First-principles data

Within MACE-MPA-0 (machine-learned potential), a (100)-oriented CoNiSi<sub>2</sub> surface [No. 4] (8.8 Å thick film) is found to have a surface energy of 1.99 J/m2.
Within DFT-PBE, the neutral Ge vacancy in ordered MgGe<sub>0.5</sub>Si<sub>0.5</sub>O<sub>3</sub> [No. 146] (40-atom cell, μ<sub>i</sub> = μ<sub>i</sub>(pure element)) is found to have a defect formation energy of 9.90 eV.
a (100)-oriented O<sub>4</sub>ScTa surface [No. 119] (5.9 Å thick film) was studied in DFT-PBE, where its calculated smallest direct gap equals 2.305 eV.
MnNiO<sub>6</sub>Ti<sub>2</sub> [No. 146] was studied in optB88-vdW (remark: not the ground state), where its largest spin moment on one atom equals 4.301 μB.